Calculated properties

Within phonons alone in PBEsol, at 300 K, NaAuZn [P4/nmm] is found to have a mean free path of electrons at 300 K of 11.0 nm.